| formula | symmetry | case | functional | remark | result | measured |
|---|---|---|---|---|---|---|
| BaCO$_3$ | R32 | - | HSE06+BSE | - | E$_b$^exc of the direct-exciton ground state 2.184 eV; index of refraction n at a wavelength of 589 nm accounting for electron-hole attraction 1.724 | BaCO3 (Pnma): refractive index = 1.6 (pigment) |
| ScInPbI$_6$ | P312 | - | HSE06+BSE | - | E$_b$^exc of the direct-exciton ground state 0.469 eV; energy of the lowest optically active exciton 2.587 eV | - |
| LuAlSi2O7 | C2 | - | HSE06+BSE | doubtful | E$_b$^exc of the direct-exciton ground state 1.364 eV; index of refraction n at a wavelength of 589 nm accounting for electron-hole attraction 1.823 | - |
| CaSb$_2$ZrO$_6$ | R3 | - | HSE06+BSE | - | E$_b$^exc of the direct-exciton ground state 0.520 eV; energy of the lowest optically active exciton 4.108 eV; index of refraction n at a wavelength of 589 nm accounting for electron-hole attraction 2.259 | - |
| LaFClI | R3m | (0001) biaxial strain, ε = +1.5% | HSE06+BSE | doubtful | E$_b$^exc of the direct-exciton ground state 0.997 eV; energy of the lowest optically active exciton 3.377 eV; index of refraction n at a wavelength of 589 nm accounting for electron-hole attraction 2.072 | - |
| AlB$_2$N$_3$ | Cm | - | HSE06+BSE | - | E$_b$^exc of the direct-exciton ground state 0.373 eV; energy of the lowest optically active exciton 4.217 eV; index of refraction n at a wavelength of 589 nm accounting for electron-hole attraction 2.302 | - |
| cristobalite-type BAsO$_4$ | - | (110) in-plane biaxial strain of +2.4%, no out-of-plane cell relaxation | G0W0+BSE | - | E$_b$^exc of the direct-exciton ground state 1.847 eV; energy of the lowest optically active exciton 6.450 eV; index of refraction n at a wavelength of 589 nm accounting for electron-hole attraction 1.688 | unstrained BAsO4 (tetragonal, I-4): refractive index = 1.68 (at 589 nm) |
| cubic SrF$_2$ | - | - | HSE06+BSE | - | E$_b$^exc of the direct-exciton ground state 1.395 eV; energy of the lowest optically active exciton 7.661 eV; index of refraction n at a wavelength of 589 nm accounting for electron-hole attraction 1.498 | refractive index = 1.435 (at 750 nm) |
| KRbSiF$_2$Cl$_4$ | Cm | - | HSE06+BSE | - | E$_b$^exc of the direct-exciton ground state 1.675 eV; energy of the lowest optically active exciton 4.958 eV; index of refraction n at a wavelength of 589 nm accounting for electron-hole attraction 1.702 | - |
| CaBO$_3$ | P1 | - | HSE06+BSE | - | E$_b$^exc of the direct-exciton ground state 3.411 eV; index of refraction n at a wavelength of 589 nm accounting for electron-hole attraction 1.787 | - |
| BaLaScHfO6 | R3 | - | HSE06+BSE | doubtful | E$_b$^exc of the direct-exciton ground state 0.726 eV; energy of the lowest optically active exciton 5.319 eV; index of refraction n at a wavelength of 589 nm accounting for electron-hole attraction 2.143 | - |
| TiSiO$_4$ | I4$_1$/a | - | HSE06+BSE | - | E$_b$^exc of the direct-exciton ground state 0.629 eV; energy of the lowest optically active exciton 3.588 eV; index of refraction n at a wavelength of 589 nm accounting for electron-hole attraction 2.397 | - |
| CaO$_2$ | C2/c | - | HSE06+BSE | - | E$_b$^exc of the direct-exciton ground state 1.990 eV; index of refraction n at a wavelength of 589 nm accounting for electron-hole attraction 1.863 | CaO2 (tetragonal, I4/mmm): refractive index = 1.895 (at 589 nm) |
| zinc-blende BeS | F-43m | -1% uniaxial strain along [110] | HSE06+BSE | - | E$_b$^exc of the direct-exciton ground state 0.332 eV; energy of the lowest optically active exciton 6.364 eV; index of refraction n at a wavelength of 589 nm accounting for electron-hole attraction 2.499 | - |
| Ca$_2$LaNbO$_6$ | I4/m | - | HSE06+BSE | doubtful | E$_b$^exc of the direct-exciton ground state 0.741 eV; index of refraction n at a wavelength of 589 nm accounting for electron-hole attraction 2.219 | - |
| SiO$_2$ | Ibam | (010) in-plane biaxial strain of -3.6%, no out-of-plane cell relaxation | HSE06+BSE | - | E$_b$^exc of the direct-exciton ground state 1.036 eV; index of refraction n at a wavelength of 589 nm accounting for electron-hole attraction 1.620 | unstrained SiO2 (α-quartz, P3121): exciton binding energy = 0.6 eV (single crystal, approximate, absorption edge minus first exciton peak), refractive index = 1.5442 (at 589.2 nm) |